Simulation summary

formula  symmetry  system  functional  remark  result  expt.
ScFePt2  P4/mmm  (111) surface  DFT (r2SCAN)  -  electron work function 4.18 eV  -
In4S3  Pnnm  -  DFT (r2SCAN)  -  net magnetization 0.00 μ_B/atom  -
YbFe2F6  P42/mnm  -  r²SCAN+U  the magnetic order is undecided  net magnetization 0.00 μ_B/atom  -
CaNbN2  R-3m  compare: mixture  DFT-LDA  -  DFT-LDA bandgap Eg 0.00 eV  -
InBaTeI  R3m  -  r²SCAN+rVV10  -  net magnetization 0.00 μ_B/atom  -
Ba2HfO4  I4/mmm  -  DFT (r2SCAN)  -  incompressibility 120 GPa  -
Be3Ru  P2_1/c  -  Meep, on r²SCAN with the gap of HSE06  -  photomask dense-line image contrast 93.8 %; mask-induced best-focus difference between two pitches 6.7 nm  -
ZnMgSiO4  Pnma  -  DD-r²SCANH with spin-orbit coupling  -  calculated Eg 7.16 eV  -
LaMoO3  R-3  -  r²SCAN+DMFT at 600 K with no U on the anions  -  photon energy at which an insulator's DMFT absorption coefficient reaches 5 μm⁻¹ 1.8 eV; DMFT-calculated solar absorptivity at a film thickness of 200 nm 49 %; α(633 nm) from DMFT 6.1 per μm; reflectivity at 633 nm (DMFT) 19 %; paramagnetic band gap in the DMFT optical calculation 1.3 eV  -
Sc2NiAl  Fm-3m  -  DFT (r2SCAN)  -  elastic shear modulus 43 GPa; elastic modulus (E) 112 GPa  -
AlIn3LiGeSb3  Cm  -  r²SCAN with the gap of HSE06, with independent particles  -  thin-film extinction coefficient (k) at λ = 365 nm 2.36; film refractive index at 365 nm 4.14  -
cubic gallium arsenide  -  -  hybrid DFT (HSE06)  -  calculated Eg 1.36 eV  band gap = 1.43 eV (sphalerite, at Γ)
NbTeS4  P2_1/c  spin-paired calculation  vdW-DF3-opt2  -  formation energy from the elements -0.53 eV per atom  -
ferroelectric lithium niobate  R3c  temperature: 300  hybrid DFT (HSE06)  -  κL,c (300 K, BTE, HSE06) 4.95 W/m·K  thermal conductivity = 4.4 W/(m K) (single crystal, along c, 300 K)
Y5Ir3  P4/ncc  -  r²SCAN, from the Fermi surface  -  mean plasma frequency 1.55 eV  -
ordered Mg0.125Zn0.875O  P3m1  -  DFT (r2SCAN)  -  net magnetization 0.00 μ_B/atom  -
AuCu3BaTe2  P2_1/m  (013) surface  DFT (r2SCAN)  -  electron work function 3.79 eV  -
CdAcPO  R-3m  -  DFT (r2SCAN)  -  net magnetization 0.00 μ_B/atom  -
Sc4SbSeI4  P2/m  -  DFT (r2SCAN)  -  elastic shear modulus 12 GPa; elastic modulus (E) 29 GPa  -
Ir3ScB4  P6_3/m  -  r²SCAN, with independent particles  -  thin-film extinction coefficient (k) at λ = 193 nm 2.13; film refractive index at 193 nm 2.07; absorber thickness for OD = 3 at λ = 193 nm 49 nm  -
Fe5Mn3O12  R-3  gap: own, wavelength: 589, thickness: 500  r²SCAN+U with independent particles and r²SCAN+U's gap  -  α at λ = 589 nm 3.40 per μm; photovoltaic efficiency limit for an absorber thickness of 500 nm 26.9 %; ε∞ (IPA) 6.23  -
IrGaSe3  Pnma  temperature: 300  Boltzmann equation in r²SCAN+rVV10  -  average lattice thermal conductivity at 300 K (r2SCAN+rVV10) 13.7 W/m·K; lattice contribution to the thermal conductivity along the least conducting axis at 300 K, calculated by solving the BTE with the r²SCAN functional 5.46 W/m·K; ratio of largest to smallest principal lattice thermal conductivity at 300 K from the phonon Boltzmann equation at the r²SCAN level 5.50; mean phonon Γ/ω at 300 K (r2SCAN BTE) 0.47 %; off-diagonal fraction κOD/κL at 300 K (BTE, r2SCAN) 0.56 %  -
CuBaKRb  P-3m1  -  DFT (r2SCAN)  -  elastic shear modulus 3 GPa; elastic modulus (E) 7 GPa  -
YNd3N4  I-43m  temperature: 300  Boltzmann equation in PET-OMat, on a structure that the potential relaxed and DFT didn't  -  four-phonon scattering rate normalized to the total rate for heat-carrying phonons at 300 K (BTE with MLP force constants) 18.7 %; phonon mean free path at 50% cumulative lattice thermal conductivity at 300 K (BTE, machine-learning potential) 4.5 nm; a-axis lattice thermal conductivity at 300 K (BTE, machine-learned potential) 3.03 W/m·K; κL along b at 300 K (BTE, MLIP) 3.03 W/m·K; κL along c at 300 K (MLIP-BTE) 3.03 W/m·K  -
InZnCdOF5  Pca2_1  -  G0W0@r²SCAN  -  G0W0 onset of fast impact ionisation for electrons 13.0 eV; calculated G0W0 band gap used for the impact ionization rates 4.09 eV; G0W0 onset of fast hole-initiated impact ionisation 13.0 eV; G0W0 quasiparticle lifetime of electrons 15 eV above the conduction band minimum 5.54 fs  -
NH3OF4  P1  -  r²SCAN+rVV10  -  formation energy from the elements -1.30 eV per atom  -
W2BaLi2O8  C2/c  (100) surface  DFT (r2SCAN)  -  surface energy 0.27 J m⁻²  -
AlBeMgAgTe4  I-4  -  hybrid DFT (HSE06)  -  volume 29.1 A^3/atom  -
Zn2Pt2HfO8  Pnnm  -  DFT (r2SCAN)  -  mass per unit volume 9.23 g/cm³; ΔE vs. competing phases 52 meV atom⁻¹; E_coh 4.97 eV per atom  -
gaudefroyite (Ca4Mn3O15B3C)  -  -  r²SCAN+U  without scattering by spins  average κL at 300 K without isotope scattering (r2SCAN+U, phonon BTE) 2.68 W/m·K  -
MgHfS3  R3c  -  G0W0@r²SCAN  -  minimum direct gap from r²SCAN-based G₀W₀ 3.16 eV; difference between the direct and fundamental band gaps (G0W0 from r2SCAN) 0.16 eV  -
ScNa4As  I4/mmm  (110) surface  DFT (r2SCAN)  -  surface energy 0.34 J m⁻²  -